| Compound | Symmetry | Case | Theory | Remark | Result |
|---|---|---|---|---|---|
| Y2Mo3O12 | P-421m | C on O's site, site 4e at 0.37 0.87 0.69 | r2SCAN with HSE06 band edges | further charges may be stable | number of unpaired spins in charge state +4 0.00; number of unpaired spins in charge state +3 1; number of unpaired spins in charge state +2 0.00; number of unpaired spins in charge state +1 1; number of unpaired spins in charge state -1 1; number of unpaired spins in charge state -2 0.00 |
| LiInMo3O8 | P3m1 | Li on In's site | r2SCAN with HSE06 band edges | further charges may be stable | number of unpaired spins in charge state -1 1; number of unpaired spins in charge state -2 0.00 |